Calculated properties

Within DFT (PBEsol), Cd substituting for Mg (8-fold site) in Mg4Au5Cu (P4/mmm) (1 in 16) is found to have a ΔE_sub of 0.75 eV. Sr on the Y site (18-fold site) in orthorhombic Y2Pd5Cu5 (Pmmm) (1 of 4 replaced) was studied in PET-MAD-S 1.6 (machine-learned potential), where its ΔE_sub equals 0.86 eV. Ga substituting for Sb in NbSiSb (P4/nmm) (1 in 8) was studied in DFT (PBEsol), where its ΔE_sub equals 0.15 eV. Within DFT (PBEsol), vanadium on the Cr site in A15 Cr3Rh (Pm-3n) (1 of 24 replaced) is found to have a ΔE_sub of -0.55 eV. Within SCAN, Ag on the Ge site in tetragonal PdNiGe (P4/nmm) (1 of 8 replaced) (remark: doubtful: it includes the strain energy of another functional's geometry) is found to have a ΔE_sub of 2.32 eV. Within hybrid DFT (HSE06), Cd on the Mg site in tetragonal Li2Mg2BiAs (P-4m2) (1 of 8 replaced) (remark: doubtful: it includes the strain energy of another functional's geometry) is found to have a ΔE_sub of 0.72 eV. Ca on the Sr site (5-fold site) in tetragonal Sr5O4 (I4/m) (1 of 20 replaced) was studied in DFT (PBEsol), where its ΔE_sub equals -0.22 eV. Within DFT (PBEsol), Hf on the Sc site in orthorhombic ScCuZrSe4 (Imma) (1 of 4 replaced) is found to have a ΔE_sub of 0.70 eV.